With RPBE on r2SCAN geometries, we obtain for an extra Pd atom in amorphous Zr41Si11N48 (relaxed from the largest voids, mean over sites) (remark: the same calculation in r2SCAN missed its lab check; a learned potential made the glass; some hops end in hardly any well; some hops don't start from their lowest state; single hops understate the barrier to diffusion) a single-hop diffusion barrier, easiest hop of 1.16 eV and a saddle-point solution energy of the lowest-barrier hop vs. bulk Pd of 1.14 eV.
Calculations on an extra Y atom in amorphous Ti47N33O20 (relaxed from the largest voids, mean over sites) with RPBE on r2SCAN geometries (remark: the same calculation in r2SCAN missed its lab check; a learned potential made the glass; other atoms move most in some hops; single hops understate the barrier to diffusion) yield a single-hop diffusion barrier, easiest hop of 1.65 eV and a saddle-point solution energy of the lowest-barrier hop vs. bulk Y of 0.78 eV.
With r2SCAN, we obtain for Ta_i in amorphous Ir<sub>45</sub>Ta<sub>55</sub> (relaxed from the largest voids, site-averaged) (remark: this method missed its lab check; a learned potential made the glass; other atoms move most in some hops; single hops understate the barrier to diffusion) a single-hop diffusion barrier, easiest hop of 1.63 eV.
With RPBE on r2SCAN geometries, we obtain for Ga_i in amorphous Ti<sub>42</sub>Si<sub>8</sub>N<sub>50</sub> (relaxed from the largest voids, site-averaged) (remark: the same calculation in r2SCAN missed its lab check; a learned potential made the glass; the glass settled further at some sites; other atoms move most in some hops; single hops understate the barrier to diffusion) a single-hop diffusion barrier, easiest hop of 1.91 eV and a saddle-point solution energy of the lowest-barrier hop vs. bulk Ga of 2.54 eV.
With RPBE on r2SCAN geometries, we obtain for Na_i in amorphous Ru<sub>50</sub>Ti<sub>50</sub> (relaxed from the largest voids, site-averaged) (remark: the same calculation in r2SCAN missed its lab check; a learned potential made the glass; single hops understate the barrier to diffusion) a single-hop diffusion barrier, easiest hop of 0.69 eV.
With PBEsol on r2SCAN geometries, we obtain for an extra Ta atom in amorphous Hf41Si11N48 (relaxed from the largest voids, mean over sites) (remark: the same calculation in r2SCAN missed its lab check; a learned potential made the glass; other atoms move most in some hops; single hops understate the barrier to diffusion) a single-hop diffusion barrier, easiest hop of 1.55 eV and a saddle-point solution energy of the lowest-barrier hop vs. bulk Ta of 1.78 eV.
Calculations on Sb_i in amorphous Ta<sub>39</sub>Al<sub>14</sub>N<sub>47</sub> (relaxed from the largest voids, site-averaged) with PBEsol on r2SCAN geometries (remark: the same calculation in r2SCAN missed its lab check; a learned potential made the glass; other atoms move most in some hops; single hops understate the barrier to diffusion) yield a single-hop diffusion barrier, easiest hop of 2.23 eV and a saddle-point solution energy of the lowest-barrier hop vs. bulk Sb of 4.41 eV.
With PBEsol on r2SCAN geometries, we obtain for Au_i in amorphous Ru<sub>80</sub>P<sub>20</sub> (relaxed from the largest voids, site-averaged) (remark: the same calculation in r2SCAN missed its lab check; a learned potential made the glass; other atoms move most in some hops; single hops understate the barrier to diffusion) a single-hop diffusion barrier, easiest hop of 1.71 eV.
Calculations on an extra Zn atom in amorphous NbN (relaxed from the largest voids, mean over sites) with r2SCAN (remark: this method missed its lab check; a learned potential made the glass; other atoms move most in some hops; single hops understate the barrier to diffusion) yield a single-hop diffusion barrier, easiest hop of 1.64 eV.
With r2SCAN, we obtain for P_i in amorphous MoN (relaxed from the largest voids, site-averaged) (remark: this method missed its lab check; a learned potential made the glass; single hops understate the barrier to diffusion) a single-hop diffusion barrier, easiest hop of 1.69 eV and a saddle-point solution energy of the lowest-barrier hop vs. bulk P of 1.96 eV.
Calculations on Zr_i in amorphous Ta<sub>75</sub>Si<sub>25</sub> (relaxed from the largest voids, site-averaged) with PBEsol on r2SCAN geometries (remark: the same calculation in r2SCAN missed its lab check; a learned potential made the glass; other atoms move most in some hops; single hops understate the barrier to diffusion) yield a single-hop diffusion barrier, easiest hop of 2.44 eV and a saddle-point solution energy of the lowest-barrier hop vs. bulk Zr of 3.94 eV.
With PBEsol on r2SCAN geometries, we obtain for an extra Au atom in amorphous W36Si14N50 (relaxed from the largest voids, mean over sites) (remark: the same calculation in r2SCAN missed its lab check; a learned potential made the glass; other atoms move most in some hops; the glass settled further at some sites; single hops understate the barrier to diffusion) a single-hop diffusion barrier, easiest hop of 1.20 eV and a saddle-point solution energy of the lowest-barrier hop vs. bulk Au of 2.31 eV.
Calculations on Sb_i in amorphous Ta<sub>50</sub>Si<sub>20</sub>N<sub>30</sub> (relaxed from the largest voids, site-averaged) with r2SCAN (remark: this method missed its lab check; a learned potential made the glass; other atoms move most in some hops; single hops understate the barrier to diffusion) yield a single-hop diffusion barrier, easiest hop of 1.94 eV.